Calculated properties

| Compound | System | Functional | Remark | Result |
|---|---|---|---|---|
| chlorinated monoclinic HfO2(-111), with 9.2 Cl per nm² | ligand transfer Cl* + Sn(acac)2 → acac* + SnCl(acac), which hands acac to a top Hf atom (originally bonded to 4 O and 3 Cl), 1.31 nm² cell | ωB97M-V//r2SCAN+rVV10 | r2SCAN+rVV10 missed its lab check on barriers; a lower path may exist; includes the strain of a crowded layer; the saddle may be that of another motion | ΔE‡ relative to the adsorbed state 1.00 eV; transition-state energy vs. reactants at infinite separation 0.20 eV; highest overall barrier between any state and a later state, with the desorption step counted 1.02 eV |
| alpha-cristobalite SiO2 (101) surface, single silanol coverage 4.9 /nm² | reaction O-HfCl3* + N2H4 → O-HfCl2(NHNH2)* + HCl (co-reactant's ligand exchange; following O-H* + HfCl4 → O-HfCl3* + HCl; the grafted Hf is bonded to one O and one OH of the surface), A = 1.63 nm² per surface cell | RPBE//r2SCAN+rVV10 | r2SCAN+rVV10 missed its lab check on barriers; the saddle may be that of another motion | transition-state energy relative to the adsorbed state 1.13 eV; saddle-point energy relative to the separated reactants 0.43 eV; backward barrier from the adsorbed products 0.02 eV; energetic span δE, max(E_j − E_i) with state j after state i, desorption included 1.13 eV |
| (110)-oriented silicon terminated with one hydrogen per topmost surface atom | reaction Si-H* + Si2H6 → Si-SiH3* + SiH4, A = 1.25 nm² per cell | HSE06-D3(BJ)//r2SCAN+rVV10 | r2SCAN+rVV10 missed its lab check on barriers | ΔE‡ (from the adsorbed state) 2.31 eV; E_TS − E(separated reactants) 1.97 eV |
| clean Ge(001)-2×1 | reaction GaCl3(g) → GaCl2* + Cl* (dissociative adsorption; the two halves go to opposite ends of two neighbouring dimers) at whichever two nearby dimer atoms give the lowest path (bare Ge and bare Ge), 2.56 nm² cell | RPBE//r2SCAN+rVV10 | r2SCAN+rVV10 missed its lab check on barriers; a higher saddle may lie on the way; a lower path may exist | transition-state energy relative to the adsorbed state 0.50 eV; saddle-point energy relative to the separated reactants -0.67 eV |
| α-Al2O3(0001) slab with a fluorinated surface holding 15.3 F per nm² | ligand transfer F* + Zn(CH3)2 → CH3* + ZnF(CH3), which hands CH3 to a top Al atom (originally bonded to 3 O and 3 F), surface area of 1.37 nm² per cell | ωB97M-V//r2SCAN+rVV10 | r2SCAN+rVV10 missed its lab check on barriers; a surface atom is also pulled from its site | ΔE‡ relative to the adsorbed state 1.75 eV; transition-state energy vs. reactants at infinite separation 1.45 eV; backward barrier from the adsorbed product state 0.39 eV |
| (0001)-oriented 4H-SiC whose topmost Si atoms each carry one OH | etch step (*C)3Si(OH) + HF(g) + H2O(g) → (*C)3SiF + H2O(g) + H2O(g) (HF replacing OH, with H2O as the proton's relay), simulation cell of 0.98 nm² | rev-vdW-DF2//r2SCAN+rVV10 | r2SCAN+rVV10 missed its lab check on barriers; on the hexagonally stacked one of this polytype's two terraces | intrinsic activation barrier (referenced to the adsorbed reactants) 1.53 eV; relative TS energy (separated reactants = 0) 0.57 eV; backward barrier from the surface-bound products 1.71 eV |
| clean GaN(11-20) surface | reaction Mg(C5H5)2(g) → MgC5H5* + C5H5* (dissociative adsorption; MgC5H5 goes to the Ga atom and C5H5 to the N atom) at two top atoms that surface each other across a trough (bare Ga and bare N), A = 1.14 nm² per surface cell | rev-vdW-DF2//r2SCAN+rVV10 | r2SCAN+rVV10 missed its lab check on barriers; a higher saddle may lie on the way; a lower path may exist; crowded by its periodic images; one fragment hasn't reached its own site; the saddle covers only a later part of the step | transition-state energy relative to the adsorbed state 2.64 eV; saddle-point energy relative to the separated reactants 1.03 eV; activation energy for the back reaction 1.53 eV; overall energy barrier (largest rise from any state to a later one) 2.64 eV |
| amorphous Si3N4 | reaction Si-N + NH3 → Si-NH2 + H-N of one molecule with one Si-N bond, mean over 3 typical bonds | r2SCAN+rVV10 | barely checked against measurements; a learned potential made the glass; probably about 0.2 eV too low, to judge by coupled cluster on molecules; many such bonds gave no path; at some sites the attacked bond doesn't fully break; at some sites a higher saddle may lie on the way; at some sites it includes the molecule's move from another atom, where it may react more easily; at some sites the molecule is no longer intact at the start | ΔE‡ relative to the molecule's lowest minimum beside the bond 1.10 eV |
| otherwise H-covered Si(001) with a (2×1) reconstruction | reaction H* + Br* → HBr(g) (recombinative desorption) at neighbouring atoms of two dimers in one row (Si-H and Ge-Br), A = 2.36 nm² per surface cell | RPBE//r2SCAN+rVV10 | r2SCAN+rVV10 missed its lab check on barriers; no saddle was found | ΔE‡ 2.41 eV |
| NH2- and H-covered AlN(10-10), each outermost Al bearing one NH2 and each outermost N one H | reaction N-H* + AlCl3 → N-AlCl2* + HCl (first ligand exchange), A = 0.93 nm² per surface cell | RPBE//r2SCAN+rVV10 | r2SCAN+rVV10 missed its lab check on barriers | transition-state energy relative to the adsorbed state 0.46 eV; saddle-point energy relative to the separated reactants -0.39 eV; backward barrier from the adsorbed products 0.53 eV; energetic span δE, max(E_j − E_i) with state j after state i, desorption included 0.57 eV |
| Cu2O(100) with a bridging OH density of 5.6 nm⁻², as a model of the native oxide on Cu | reaction O-H* + HfCpCl3 → O-Hf(C5H5)Cl2* + HCl (HfCpCl3 = trichloro(cyclopentadienyl)hafnium), A = 1.43 nm² per cell | r2SCAN+rVV10 | this method missed its lab check on barriers; includes a rearrangement of the surface | ΔE‡ (from the adsorbed state) 0.75 eV |
| wurtzite-phase ZnO(0001) hydroxylated to a coverage of 5.6 bridge-bonded OH per nm² | reaction Hf(NMe2)4 → Hf(NMe2)3* + NMe2* (with further changes of bonds; Hf(NMe2)4 = tetrakis(dimethylamido)hafnium), A = 1.08 nm² per cell | rev-vdW-DF2//r2SCAN+rVV10 | r2SCAN+rVV10 missed its lab check on barriers; crowded by its periodic images; includes a rearrangement of the surface; the polar slab has an unscreened field; the saddle may be that of another motion | ΔE‡ (from the adsorbed state) 0.35 eV |
| Mo(110) surface, no adsorbates or surface termination groups | reaction NMe2* → MeN=CH2* + H* (ligand's decomposition on a metal; following HNMe2 → NMe2* + H), A = 1.12 nm² per surface cell | r2SCAN+rVV10 | - | ΔE‡ 0.60 eV; activation energy for the back reaction 1.10 eV |